Q: What does PBE give for ZrRu2N3 (space group I4/mmm)?
A: The E_f is -0.08 eV per atom.

Q: What does WC give for GaY₂P₃ (space group P6̄m2) (remark: doubtful: it includes the strain energy of another functional's geometry)?
A: The E_f is -0.92 eV per atom.

Task: estimate the PBEsol result for AuNi₄La (space group P6̄m2).
Answer: E_f -0.28 eV per atom

Q: What does PBEsol give for ordered Sn₁.₅Ge₁.₅N₄ (space group Pm)?
A: The E_f is 0.07 eV per atom.